DFT results

* reaction Mo((CH3)3CN)2(N(CH3)2)2* → Mo((CH3)3CN)2(CH3NCH2)(N(CH3)2)* + H* on Mo(110) precovered with 11.4 Si per nm², simulation cell of 1.75 nm² in the surface plane: optB88-vdW//rev-vdW-DF2 (remark: the same calculation in rev-vdW-DF2 missed its lab check on clean surfaces' barriers; the barrier may be too high, as the path starts above the reactants' lowest state) energy of the activated complex relative to the reactant in the gas phase -1.52 eV, ΔΔE_TS (covered − clean, each vs. gas phase) 2.67 eV
* reaction HCl* → Cl* + H* on Al-terminated θ-CuAl2(001) precovered with 9.6 Cl per nm², simulation cell of 1.46 nm² in the surface plane: RPBE//rev-vdW-DF2 (remark: the layer has a lower arrangement that the search missed; the surface itself rearranges; may include a further rebuilding of the surface; any barrier to entering the layer is left out) energy of the activated complex relative to the reactant in the gas phase 0.96 eV